formula; space group; case; method; result; lab value
Ba₂AuCu; Pmc2₁, orthorhombic; Pd-for-Au substitution, substitution level 1/8; DFT (r2SCAN); "cell parameter a 4.700 Å; unit-cell edge length b 6.452 Å; unit-cell parameter c 8.616 Å; mean distance between the dopant and its 2 nearest neighbours 2.660 Å; relative change in volume per atom -0.692 %"; -
MgHgI2; R-3m; -; DFT (r2SCAN); "cell parameter a 4.145 Å; unit-cell parameter c 34.54 Å; calculated density 4.639 g/cm³; mean nearest-neighbor separation 3.212 Å; shortest interatomic distance 2.924 Å"; -
CaLa₂Pd; Pnma, orthorhombic; -; DFT (r2SCAN); "cell parameter a 7.489 Å; unit-cell edge length b 10.46 Å; unit-cell parameter c 6.570 Å; calculated density 5.475 g/cm³; mean nearest-neighbor separation 2.972 Å; shortest interatomic distance 2.944 Å"; -
CrTi₂ZrN₄; R3m, rhombohedral; O-for-N substitution (next to 3 Cr and 3 Ti), substitution level 1/16; DFT-PBEsol; "cell parameter a 3.045 Å; unit-cell parameter c 29.00 Å; mean distance between the dopant and its 6 nearest neighbours 2.182 Å; relative change in volume per atom 0.257 %"; -
Hf₃Si; Pm3̄n, cubic; -; DFT (r2SCAN); cell parameter a 5.371 Å; -
CsCaN₃O₆; R3, rhombohedral; -; hybrid DFT (HSE06); "cell parameter a 7.923 Å; unit-cell parameter c 9.697 Å"; -
PbSnS₂; C2/m, monoclinic; -; DFT (r2SCAN); "cell parameter a 7.219 Å; unit-cell edge length b 4.167 Å; unit-cell parameter c 27.34 Å"; -
tetragonal VIr; -; Al-for-vanadium substitution, substitution level 1/16; DFT (r2SCAN); "cell parameter a 2.749 Å; unit-cell parameter c 3.613 Å; mean distance between the dopant and its 12 nearest neighbours 2.710 Å; relative change in volume per atom 0.082 %"; -
Rb2LiVF6; Fm-3m; Ti substituting for V, 1 in 4; DFT (r2SCAN); "cell parameter a 8.193 Å; mean distance between the dopant and its 6 nearest neighbours 1.898 Å; relative change in volume per atom 0.619 %"; -
ordered Ge₆.₅Si₀.₅C; P1, triclinic; -; DFT (r2SCAN); "cell parameter a 3.805 Å; unit-cell edge length b 6.612 Å; unit-cell parameter c 13.00 Å"; -
ordered In₀.₇₅Ga₀.₂₅P₀.₅Sb₀.₅; P1, triclinic; -; DFT (r2SCAN); "cell parameter a 4.304 Å; unit-cell edge length b 7.510 Å; unit-cell parameter c 7.520 Å"; -
Ta₂O₅; Cmmm, orthorhombic; -; DFT (r2SCAN); "cell parameter a 3.846 Å; unit-cell edge length b 13.05 Å; unit-cell parameter c 3.865 Å"; -
YSi3; I4/mmm; Sn substituting for Si (site 2 of 2), 1 in 24; DFT (r2SCAN); "cell parameter a 7.284 Å; unit-cell parameter c 10.87 Å; mean distance between the dopant and its 5 nearest neighbours 2.736 Å; relative change in volume per atom 2.147 %"; -
trigonal Se; P3₁21, trigonal; -; r²SCAN+D3(BJ); "cell parameter a 4.326 Å; unit-cell parameter c 5.021 Å"; a = 4.364, c = 4.959 Å (trigonal (A8))
SrGe₂I₆; -; two-dimensional structure; DFT-PBEsol; "cell parameter a 4.340 Å; unit-cell edge length b 22.88 Å; separation of the outermost nuclei along the surface normal 3.673 Å"; -
ScTi₂Fe₃; P4/mmm, tetragonal; -; DFT (r2SCAN); "cell parameter a 2.975 Å; unit-cell parameter c 9.040 Å; calculated density 6.397 g/cm³; mean nearest-neighbor separation 2.549 Å; shortest interatomic distance 2.509 Å"; -